First-principles data

Crystal, Space group, System, Functional, Remark, Result
Ba2ZrTiO6, Pmm2, -1.6% uniaxial strain along [100], rigid-ion Morse (force field), doubtful, E_strained − E_unstrained 3.038 meV per atom; uniaxial stress σ (positive in tension) -4.506 GPa
rhombohedral GaAl6N7, R3m, under biaxial strain of +1.5% in the (0001) plane, PET-OMAD-S+D3(BJ) (machine-learned potential), -, E_strained − E_unstrained 6.608 meV per atom; mean biaxial stress (tension positive) 6.643 GPa
tetragonal ordered Cd0.5Zn0.5S, P-4m2, under biaxial strain of -1% in the (110) plane, PBE+D3, -, E_strained − E_unstrained 1.029 meV per atom; mean biaxial stress (tension positive) -0.691 GPa
orthorhombic Mg3SeTe2, Imm2, -1.5% [100] uniaxial strain, DFT-PBEsol, -, E_strained − E_unstrained 0.825 meV per atom; uniaxial stress σ (positive in tension) -0.568 GPa
Pb6SnS7, R-3, -1% uniaxial strain along [11-20], PET-OMAD-S (machine-learned potential), -, E_strained − E_unstrained 0.324 meV per atom; uniaxial stress σ (positive in tension) -0.415 GPa
rhombohedral TaZrSi2, R-3m, under biaxial strain of +1% in the (0001) plane, MACE-MPA-0 (machine-learned potential), -, E_strained − E_unstrained 1.716 meV per atom; mean biaxial stress (tension positive) 1.512 GPa
tetragonal ordered ZnS0.5Se0.5, P-4m2, under biaxial strain of +0.8% in the (110) plane, DFT-PBE, -, E_strained − E_unstrained 0.538 meV per atom; mean biaxial stress (tension positive) 0.629 GPa
TlAlH4, I4/mcm, +1.5% biaxial strain in the (001) plane, DFT-PBE, -, E_strained − E_unstrained 0.963 meV per atom; mean biaxial stress (tension positive) 0.820 GPa
orthorhombic K2TlInO2Se2, Pmm2, [100]–[001] shear strain: +1.2%, PET-OMat-S (machine-learned potential), -, E_strained − E_unstrained 0.068 meV per atom; tangential stress 0.062 GPa
GaAl3N4, Pm, "+2% biaxial strain in the (010) plane, other dimensions held", MACE-MPA-0+D3(BJ) (machine-learned potential), -, E_strained − E_unstrained 11.12 meV per atom; mean biaxial stress (tension positive) 8.141 GPa
antiperovskite La3AlC, -, [110]–[001] shear strain: +2.4%, SevenNet-l3i5 (machine-learned potential), -, E_strained − E_unstrained 1.120 meV per atom; tangential stress 0.530 GPa
rhombohedral ordered CoGe0.125Si0.875, R3, [0001]–[1-100] shear strain: +3.6%, DFT-PBEsol, -, E_strained − E_unstrained 5.175 meV per atom; tangential stress 4.291 GPa
monoclinic Pt5Ni3Ge2Si6, Pm, +1.2% [100] uniaxial strain, PET-OMat-S (machine-learned potential), -, E_strained − E_unstrained 0.651 meV per atom; uniaxial stress σ (positive in tension) 1.180 GPa
In4P3As, Amm2, +2% uniaxial strain along [001], DFT-PBEsol, -, E_strained − E_unstrained 1.793 meV per atom; uniaxial stress σ (positive in tension) 1.137 GPa
rhombohedral ordered Ga0.5AlIn0.5O3, R3, [1-100]–[0001] shear strain: +2.25%, DFT-r2SCAN, -, E_strained − E_unstrained 1.533 meV per atom; tangential stress 2.224 GPa
tetragonal barium titanate, P4mm, under biaxial strain of +2% in the (001) plane, DFT-PBE, -, E_strained − E_unstrained 7.506 meV per atom; mean biaxial stress (tension positive) 4.513 GPa
rhombohedral CoNiGe2Si2, R-3m, [1-100]–[0001] shear strain: +1.12%, PET-OMat-S (machine-learned potential), -, E_strained − E_unstrained 0.230 meV per atom; tangential stress 0.455 GPa
orthorhombic ordered Si2.5Ge0.5C2, Imm2, "(001) biaxial strain, ε∥ = -2.25%, ε⊥ = 0", PET-OMat-S (machine-learned potential), -, E_strained − E_unstrained 15.32 meV per atom; mean biaxial stress (tension positive) -9.468 GPa
Ti3TaNb4Ru8, P4mm, +1% biaxial strain in the (100) plane, DFT-r2SCAN, doubtful, E_strained − E_unstrained 3.736 meV per atom
RbKH4N2, Pm, "+1.5% uniaxial strain along [100], other dimensions held", DFT-r2SCAN, -, E_strained − E_unstrained 0.117 meV per atom; uniaxial stress σ (positive in tension) 0.485 GPa
orthorhombic bismuth antimonate (BiSbO4), Cmmm, "ε = +2.4% along [001], all other strain components zero", DFT-PBE, -, E_strained − E_unstrained 6.798 meV per atom; uniaxial stress σ (positive in tension) 6.317 GPa
cubic ordered AlSb0.25P0.75, P-43m, +1% [001] uniaxial strain, DFT-PBEsol, -, E_strained − E_unstrained 0.523 meV per atom; uniaxial stress σ (positive in tension) 0.754 GPa
SnSi4C5, P3m1, -1% uniaxial strain along [0001], MACE-MPA-0 (machine-learned potential), -, E_strained − E_unstrained 1.564 meV per atom; uniaxial stress σ (positive in tension) -4.360 GPa
hexagonal TaWMo2C4, P-6m2, +3% [1-100] uniaxial strain, PET-OMat-S (machine-learned potential), -, E_strained − E_unstrained 4.580 meV per atom; uniaxial stress σ (positive in tension) 4.149 GPa
tetragonal SnCSi6, P-42m, +1.5% [001] uniaxial strain, rSCAN, -, E_strained − E_unstrained 1.455 meV per atom; uniaxial stress σ (positive in tension) 1.803 GPa
CaSO4, F-43m, -2% uniaxial strain along [111], DFT-PBE, -, E_strained − E_unstrained 0.835 meV per atom; uniaxial stress σ (positive in tension) -0.455 GPa
cubic Li3Cd, Fm-3m, -1.5% [111] uniaxial strain, DFT-PBEsol, -, E_strained − E_unstrained 0.591 meV per atom; uniaxial stress σ (positive in tension) -0.646 GPa
orthorhombic HfWO5, Pmn2_1, -0.5% [001] uniaxial strain, DFT-r2SCAN, -, E_strained − E_unstrained 0.267 meV per atom; uniaxial stress σ (positive in tension) -1.043 GPa
orthorhombic Hf3Ru2CoAs3, Amm2, under biaxial strain of -0.75% in the (001) plane, MACE-MPA-0 (machine-learned potential), -, E_strained − E_unstrained 1.836 meV per atom; mean biaxial stress (tension positive) -2.505 GPa
trigonal ordered SnS1.5Se0.5, P3m1, under biaxial strain of -3% in the (11-20) plane, PET-OMat-S+D3(BJ) (machine-learned potential), -, E_strained − E_unstrained 11.15 meV per atom; mean biaxial stress (tension positive) -2.604 GPa
rhombohedral MoCoAl10, R-3, under biaxial strain of +0.8% in the (0001) plane, PET-OMat-S (machine-learned potential), -, E_strained − E_unstrained 1.131 meV per atom; mean biaxial stress (tension positive) 1.454 GPa
orthorhombic SnWO5, Pmma, "(001) biaxial strain, ε∥ = -2.4%, ε⊥ = 0", rev-vdW-DF2, doubtful, E_strained − E_unstrained 19.22 meV per atom